Computed values

Calculations on a Ga atom (bonded to 5 O; 3.22 Å from the defect) at interstitial H (charge -1; as a hydroxyl; nearest metals Zn at 2.3 Å, Ga at 2.3 Å, Ga at 2.4 Å, Ga at 2.7 Å and Ga at 3.0 Å) in amorphous Ga-Zn-O with Ga:Zn = 5:1 with r²SCAN (remark: not checked against measurements; a learned potential made the glass; metals trap two of the electrons; includes a lasting rearrangement of the glass; without the cell's charged background, about 0.2 eV higher per unit of positive charge; with the core hole its sign may differ) yield an initial-state Ga 1s binding-energy shift (relative to its element's mean in the defect-free film) of -0.14 eV and an initial-state Ga 1s binding-energy shift (relative to the same atom without the defect) of 0.10 eV.
With r²SCAN, we obtain for a Ga atom (bonded to 4 O; 3.51 Å from the defect) at an O vacancy (charge 0; the missing O was bonded to 1 In and 2 Ga; nearest metals Ga at 1.4 Å, In at 1.7 Å, Ga at 2.6 Å, Ga at 3.5 Å and Ga at 3.5 Å) in amorphous In-Ga-O with In:Ga = 1:5 (remark: not checked against measurements; a learned potential made the glass; includes a lasting rearrangement of the glass; with the core hole its sign may differ) an initial-state Ga 1s binding-energy shift (relative to its element's mean in the defect-free film) of -0.32 eV and an initial-state Ga 1s binding-energy shift (relative to the same atom without the defect) of -0.45 eV.
With r²SCAN, we obtain for a Ga atom (bonded to 5 O; 3.41 Å from the defect) at interstitial H (charge -1; as H on metal; nearest metals Zn at 1.6 Å, Ga at 1.8 Å, Ga at 2.4 Å, Ga at 2.8 Å and Ga at 2.9 Å) in amorphous multicomponent oxide with In, Ga and Zn cations in a mole ratio of 1:4:1 (remark: not checked against measurements; a learned potential made the glass; usually not the lowest form at this charge; includes a lasting rearrangement of the glass; without the cell's charged background, about 0.2 eV higher per unit of positive charge; with the core hole its sign may differ) an initial-state Ga 1s binding-energy shift (relative to its element's mean in the defect-free film) of 0.14 eV and an initial-state Ga 1s binding-energy shift (relative to the same atom without the defect) of 0.08 eV.
Calculations on a Ga atom (bonded to 4 O; 3.65 Å from the defect) at interstitial H (charge -1; as a hydroxyl; nearest metals Ga at 2.5 Å, In at 2.7 Å, In at 2.9 Å, In at 2.9 Å and In at 3.0 Å) in amorphous In-Ga-Zn oxide (In:Ga:Zn = 3:2:1) with r²SCAN (remark: not checked against measurements; a learned potential made the glass; it may ionize in a larger cell; metals trap two of the electrons, and in HSE06 such forms are almost never as stable as charge +1; includes a lasting rearrangement of the glass; without the cell's charged background, about 0.2 eV higher per unit of positive charge; with the core hole its sign may differ) yield an initial-state Ga 1s binding-energy shift (relative to its element's mean in the defect-free film) of -0.19 eV and an initial-state Ga 1s binding-energy shift (relative to the same atom without the defect) of -0.07 eV.
Calculations on a Ga atom (bonded to 4 O; 3.55 Å from the defect) at an O vacancy (charge 0; the missing O was bonded to 2 Ga and 1 Zn; nearest metals Ga at 1.5 Å, Ga at 1.6 Å, Zn at 3.3 Å, Ga at 3.3 Å and Ga at 3.5 Å) in amorphous Ga-Zn-O with Ga:Zn = 2:1 with r²SCAN (remark: not checked against measurements; a learned potential made the glass; with the core hole its sign may differ) yield an initial-state Ga 1s binding-energy shift (relative to its element's mean in the defect-free film) of -0.31 eV and an initial-state Ga 1s binding-energy shift (relative to the same atom without the defect) of -0.20 eV.
Calculations on a Ga atom (bonded to 4 O; 3.53 Å from the defect) at an O vacancy (charge +2; the missing O was bonded to 3 Ga; nearest metals Ga at 1.6 Å, Ga at 2.1 Å, Ga at 2.2 Å, Ga at 3.1 Å and Ga at 3.3 Å) in non-crystalline Ga₂O₃ with r²SCAN (remark: not checked against measurements; a learned potential made the glass; includes a lasting rearrangement of the glass; without the cell's charged background, about 0.2 eV higher per unit of positive charge; with the core hole its sign may differ) yield an initial-state Ga 1s binding-energy shift (relative to its element's mean in the defect-free film) of 0.18 eV and an initial-state Ga 1s binding-energy shift (relative to the same atom without the defect) of -0.29 eV.